Task: estimate the r2SCANh result for CsRbSnI6 [F-43m] (remark: doubtful: it includes the strain energy of another functional's geometry).
Answer: mixing enthalpy with respect to Fm-3m Cs2SnI6 and Fm-3m Rb2SnI6 0.344 meV per atom